- wurtzite CdSe (space group P63mc), (11-20) surface, 10.8 Å film: RPBE theoretical band gap 1.56 eV [experiment: bulk CdSe (hexagonal, P63mc): band gap = 1.74 eV]
- orthorhombic titanium tin sulfide (TiSnS₄) (space group #74), (110) surface, film 7.5 angstroms in thickness: HSE06 theoretical band gap 1.40 eV
- rhombohedral Sb₂Te₃ (space group #166), 2D sheet, number of layers: 1: HSE06 theoretical band gap 1.02 eV [experiment: bulk Sb2Te3 (R-3m): band gap = 0.3 eV (300 K)]
- orthorhombic AlBP₂ (space group #26): SCAN theoretical band gap 0.61 eV
- ScAl2B5N8 (space group Cm): HSE06 theoretical band gap 3.72 eV
- tetragonal zirconium nitride (Zr₂N) (space group #136), (001) surface, film 6.6 angstroms in thickness: r2SCAN+rVV10 theoretical band gap 0.00 eV
- monoclinic GeSi₃O₈ (space group #5): HSE06@PBE theoretical band gap 6.74 eV
- orthorhombic MnFe₂Ni₃ intermetallic (space group #47), (110) surface, film 6.1 angstroms in thickness: r2SCAN theoretical band gap 0.00 eV
- Na2S (space group Pnma): RPBE theoretical band gap 2.48 eV
- CaAl2Ge2 (space group P-3m1), (11-20) surface, 4.2 Å film: PBEsol+D3(BJ) theoretical band gap 0.80 eV
- cubic SrSnO3 (space group Pm-3m): LDA theoretical band gap 1.65 eV [experiment: SrSnO3 (orthorhombic, Pnma): optical gap = 3.88 eV (powder, UV-Vis reflectance)]
- rhombohedral Sn₂SSe(112̄0) slab (space group #166), film 8.3 angstroms in thickness: HSE06 theoretical band gap 1.23 eV